DFT results

Ru (0001), bare, reaction RuCp2 → C10H9Ru* + H* (by C-H scission; RuCp2 = bis(cyclopentadienyl)ruthenium) at a full inhibitor layer of pyridine (bound by pyridine → pyridine*; 2.5 per nm²), A = 1.57 nm², P = 10 Pa; transition-state theory on rev-vdW-DF2//r²SCAN+rVV10 (remark: not checked against measurements; assumes that the H is carried off; the inhibitors move aside, over an unknown barrier; with estimated vibrations); log10 of net reaction events per site per second at 150 °C, disregarding competing reactions -7.1; log10 of net reaction events per site per second at 250 °C, disregarding competing reactions -5.8; log10 of net reaction events per site per second at 350 °C, disregarding competing reactions -4.9
IrAl (space group Pm-3m, no. 221), W_Al center; RPBE + defect scattering theory (remark: not checked against measurements; may not be converged with the cell's size; spin-orbit coupling would change it); specific residual resistivity (dilute limit) 55.3 μΩ cm per at.%